Computed values

Within HSE06 on r2SCAN geometries, a Ga atom (with a share of the trapped electrons; neighbours O at 1.83, 1.86 and 1.94 Å; nearest metal Ga at 2.39 Å; 1.69 Å from the defect) at an O vacancy (charge 0; the missing O was bonded to 2 Ga and 1 Zn; nearest metals Ga at 1.7 Å, Ga at 1.7 Å, Zn at 2.8 Å, Ga at 3.2 Å and Ga at 3.3 Å) in amorphous In-Ga-Zn-O (In:Ga:Zn = 1:3:2) (remark: such values missed their lab check; a learned potential made the glass; the sign means little, as η is near 1) is found to have a quadrupole coupling C_Q of ⁷¹Ga of 18.7 MHz and a field-gradient asymmetry η of 0.94. Within rev-vdW-DF2, CH3OH(ads) → CH3O(ads) + H(ads) on Me-amd-precovered (2.4 nm⁻²) Ru(10-15) (1.69 nm² cell, Me-amd: N,N'-dimethylacetamidinate) (remark: this method missed its lab check on clean surfaces' barriers) is found to have an activation barrier from the adsorbed reactant of 0.60 eV and a reverse activation barrier from the separately adsorbed products of 1.15 eV. Within ωB97M-V/SMD//B3LYP-D4, Al-O bond breaking by aqueous H2O2 in the Al(OH)2(H2O)-OSi(OH)3 cluster model of Al silicate without splitting the etchant's O-O bond (microsolvated by 3 extra waters, 1 mol/L etchant, metal binds the entering ligand first) (remark: this method missed its lab check; includes the metal's uptake of water; the metal may hold too few waters; forms with a further bridge, which can be much lower, were left out) is found to have a Gibbs energy of the fourth transition state relative to the separated reactants (Al-O breaks, 25 °C) of 40.0 kJ/mol. Within HISS, interstitial H in a non-crystalline In-Ga-Zn mixed oxide (In:Ga:Zn = 2:1:1 by moles of metal) (realization no. 2 of the 171-atom cell, electron chemical potential at the CBM, atomic reference ½H2) (remark: a learned potential made the glass; not checked against measurements) is found to have a formation energy at the most stable site (charge +1) of -0.74 eV.